DFT results

| Formula | Space group | Functional | Remark | Highest zone-center phonon frequency [cm-1] |
|---|---|---|---|---|
| SrMgRh2Ge2 | #164 | PBEsol | without LO-TO splitting | 330 |